First-principles data

compound, symmetry, theory, remark, enthalpy of mixing ΔH_mix from the Fm-3m end members AgCl and AgI [meV/atom]
Ag2ICl, P4/mmm, GGA-PBEsol, doubtful: the cell and its end members may not have kept one structure, 21.04
Ag4I3Cl, Pm-3m, vdW-DF3-opt2, doubtful: the cell and its end members may not have kept one structure, 17.48
Ag4ICl3, Pm-3m, HSE06 hybrid DFT, doubtful: it includes the strain energy of another functional's geometry, 15.67